DFT results

yavapaiite-type BaSnP2O8, uniaxial [010] strain of -1.5% by GGA-PBE => distance from Sn to its farthest first-shell neighbor 2.075 angstrom, mean transverse normal strain 0.606 %
Sn3CdO4 (C2/m), +2.4% biaxial strain in the (001) plane by rev-vdW-DF2 => distance from Sn to its farthest first-shell neighbor 2.484 angstrom, strain along the (001) plane normal -2.159 %
monoclinic VSnS3Se (P21/m), uniaxial [001] strain of -1.5% by PBE+D3(BJ) => distance from Sn to its farthest first-shell neighbor 2.713 angstrom, mean transverse normal strain 0.256 %
orthorhombic PbSnO2 (Pma2), +1% biaxial strain parallel to (001) by rev-vdW-DF2 => distance from Sn to its farthest first-shell neighbor 2.432 angstrom, strain along the (001) plane normal -0.398 %
orthorhombic SnBi (Cmce), uniaxial [010] strain of -1.5% by GGA-PBE => distance from Sn to its farthest first-shell neighbor 3.720 angstrom, mean transverse normal strain 0.548 %
α-SnCN2H5I3 (Amm2), uniaxial [010] strain of +1.5% by r²SCAN => distance from Sn to its farthest first-shell neighbor 3.898 angstrom, mean transverse normal strain 0.393 %
monoclinic AuCuPb4Sn4 (C2), -1% biaxial strain parallel to (001) by GGA-PBE => distance from Sn to its farthest first-shell neighbor 3.472 angstrom, strain along the (001) plane normal 0.951 %
WSnO4 (Pnna), +2% biaxial strain in the (100) plane by GGA-PBEsol => distance from Sn to its farthest first-shell neighbor 2.353 angstrom, strain along the (100) plane normal -1.093 %